Simulation summary

Formula & System & Theory & Remark & Log10 of the uptake rate on Mo(110) over that on Si3N4 (250 °C) & Log10 of the uptake rate on Mo(110) over that on Si3N4 (400 °C) & Log10 of the uptake rate on Mo(110) over that on Si3N4 (550 °C) \\
\hline
clean Mo(110) vs. a-Si3N4 bearing 4.3 NH2/nm² and 4.3 NH/nm² & initial uptake of MoCl5 after the inhibitor benzotriazole (100 Pa; a layer with a one-molecule gap in each cell wherever it stays), precursor at 10 Pa & transition-state theory on r2SCAN+rVV10 (no better than guessing on published processes) & this method missed its lab check on sticking probabilities; first steps on ideal surfaces, not a film's selectivity; one patch of a glass that a learned potential made; the slab has a lower form; this approach missed its lab check on selectivity; uptake on Mo(110) may be too high; uptake on Si3N4 is rough & 0.5 & 1.1 & 1.8 \\